Calculated properties

r2SCAN+rVV10 run on clean Cu(111), surface Cu atom (bonded to 9 Cu, and to S of the adsorbate; 0.1 Å above the adsorbate-free surface's top heavy atom; one of 3 alike) beside intact adsorbed SH, surface coverage 1.14 nm⁻² finished: shortest Cu–Cu bond = 2.49 Å, d_max(Cu–Cu) = 2.61 Å, length of the Cu-S bond to the adsorbed species = 2.27 Å
LAK ΔSCF on r2SCAN geometries run on amorphous InGaZnO4, In atom (with a share of the trapped electrons; neighbours O at 2.15, 2.23, 2.31, 2.31 and 2.34 Å; nearest metal In at 2.81 Å; 2.98 Å from the defect) at interstitial H (charge -1; as a hydroxyl; nearest metals Zn at 2.2 Å, Zn at 2.3 Å, Ga at 2.4 Å, In at 2.7 Å and In at 3.0 Å) (remark: not checked against measurements; a learned potential made the glass; it may ionize in a larger cell; metals trap two of the electrons, and in HSE06 such forms are almost never as stable as charge +1; includes a lasting rearrangement of the glass; without the cell's charged background, about 0.2 eV higher per unit of positive charge) finished: In 3d binding energy relative to the average for indium in the defect-free film = -0.64 eV